Simulation summary

1. hexagonal gallium(III) nitride, pair made of an arsenic substitutional on nitrogen and a fluorine substitutional on nitrogen, total magnetic moment 0 μB for q = +2 and 1 μB for q = +1, metastable configuration at q = +2: r²SCAN (remark: one charge is never the lowest (negative U); such barriers missed their lab check, and real ones can be far lower) classical barrier for hole capture at charge state +1 (configuration-coordinate diagram) 0.07 eV
2. lithium interstitial in amorphous Ta50C25N25, relaxed from the largest voids, site-averaged: PBEsol on r²SCAN geometries (remark: the same calculation in r2SCAN missed its lab check; a learned potential made the glass; other atoms move most in some hops; the glass settled further at some sites; single hops understate the barrier to diffusion) migration barrier of the lowest-energy single hop, relative to its starting site 1.72 eV, E_sol at the TS of the minimum-barrier hop (vs. bulk Li) 1.03 eV
3. amorphous Ga-Zn oxide (Ga:Zn = 1:1), Ga atom (bonded to 5 O; 3.31 Å from the defect) at interstitial H (charge -1; as a hydroxyl; nearest metals Zn at 2.3 Å, Zn at 2.5 Å, Zn at 2.6 Å, Zn at 2.6 Å and Ga at 2.8 Å): r²SCAN (remark: not checked against measurements; a learned potential made the glass; metals trap two of the electrons; without the cell's charged background, about 0.2 eV higher per unit of positive charge; with the core hole its sign may differ) initial-state chemical shift of the Ga 1s binding energy from its mean in the defect-free film 0.11 eV, initial-state gallium 1s core-electron binding energy minus that of the same atom without the defect 0.04 eV
4. surface reaction Mo(CH2CHCHCH2)3_ads → Mo(CH2CHCHCH2)2(CH2CHCHCH)_ads + H_ads on Mo(110) with 11.4 × 10¹⁴ cm⁻² of preadsorbed H, in-plane cell area 1.75 nm²: RPBE//rev-vdW-DF2 (remark: the barrier may be far too high, as the path may not begin at the reactant's lowest pose; the clean surface was searched harder than the layer) ΔΔE_TS (covered − clean, each vs. gas phase) 4.47 eV
5. bare GaAs(110), O atom (bonded to H and O, and to Ga of the surface) of intact adsorbed H2O2, coverage 0.74 per nm²: r²SCAN+rVV10 (remark: at best metastable, as a reacted form is lower) bond length d(O-H) 0.99 Å, O-O bond distance 1.45 Å, O–Ga bond length to the surface 2.13 Å, height z (z = 0 at the top heavy atom of the adsorbate-free surface) 1.1 Å
6. Ru2Al3 in I4/mmm, Os2Al3-type structure, in shear on (110) along [1-10], other stresses relaxed: RPBE (remark: not checked against measurements) engineering shear strain γ at the ideal shear strength 17.5 %
7. reduced-density amorphous InGaZnO4 (ρ = 5.53 g cm⁻³), O atom (bonded to 3 In; 2.94 Å from the defect) at an O vacancy with one H 3.2 Å away (charge -1; as H on metal; the missing O was bonded to 3 In and 1 Ga; the metals nearest to the vacant site are Zn at 1.4 Å, In at 1.8 Å, In at 2.3 Å, Ga at 3.0 Å and Ga at 3.5 Å): r²SCAN (remark: such values missed their lab check; a learned potential made the glass; metals trap two of the electrons, and in HSE06 such forms are almost never as stable as charge +1; includes a lasting rearrangement of the glass) ¹⁷O quadrupole coupling C_Q (eQV_zz/h) 5.13 MHz, EFG asymmetry parameter η 0.63
8. Al(CH3)Cl* on Al3Ta(110) (Al-terminated) with 9.3 C per nm² pre-adsorbed, in-plane cell area 1.4 nm²: r²SCAN+rVV10//rev-vdW-DF2 (remark: the same calculation in rev-vdW-DF2 missed its lab check on clean surfaces; the surface itself rearranges; the layer rearranges into a higher form than its reference, and a lower one may exist; an adsorbed state may be short-lived; the layer has a lower arrangement that the search missed; the search may have missed a lower arrangement of the layer; may include a further rebuilding of the surface) reaction energy to form it from solid aluminum and gaseous CH4, HCl and H2 -2.71 eV